Simulation summary

Crystal, Space group, Case, Theory, Remark, Energy of formation [eV per atom]
Mg₂ZnSi, Amm2, -, DFT-PBEsol, -, -0.08
Li2TlCl3, Immm, -, DFT-PBEsol, -, -1.57
In₃GaAl₂AsSb₅, P1, -, DFT-HSE06, -, -0.28
Pt₂BiSbAs₂, P2₁, -, DFT-PBEsol, -, -0.42
Y₂IrNi, P2₁/m, -, TM, doubtful: it includes the strain energy of another functional's geometry, -0.53
Cs₂CuAs, Cmcm, -, DFT-r2SCAN, -, -0.43
MoReS3Se, P2/m, "sheet, 1 layer", rev-vdW-DF2, doubtful: it includes the strain energy of another functional's geometry, -0.60
yttrium indate, P6₃cm, -, vdW-DF2, -, -2.90
PdAu₂Sn₂Sb₂, C2/m, -, PET-OMat-S (machine-learned potential), -, -0.24
TaTcIrAl, F-43m, -, DFT-r2SCAN, -, -0.82
TaMnTe2, P21/c, -, r2SCAN+D3(BJ), -, -0.20
Y₈Ni₄Al₃Ga, I4/mmm, -, BEEF-vdW, doubtful: it includes the strain energy of another functional's geometry, -0.44
In₄HgTe₃, P2/c, -, DFT-HSE06, doubtful: it includes the strain energy of another functional's geometry, -0.26
ScHf₂Zr₃N₆, C2/m, -, PET-OMAD-S (machine-learned potential), -, -2.02
Ta₅W₄Al, P4/mmm, -, GAM, doubtful: it includes the strain energy of another functional's geometry, -0.09
Sc₄CTeS, Imma, -, MACE-MPA-0 (machine-learned potential), -, -0.94